Computed values

## Sc-Ni-Ga compound Sc5Ni2Ga5 (space group C2/m)
r²SCAN results
Im ε_inter at ħω = 3 eV: 14
Im ε_inter at ħω = 5 eV: 10

## Au-Zn compound Au5Zn (space group P4/mmm)
r²SCAN results
Im ε_inter at ħω = 0.5 eV: 65
Im ε_inter at ħω = 0.75 eV: 40
Im ε_inter at ħω = 1 eV: 21
Im ε_inter at ħω = 1.25 eV: 8.9
Im ε_inter at ħω = 1.5 eV: 5.0
Im ε_inter at ħω = 2 eV: 2.1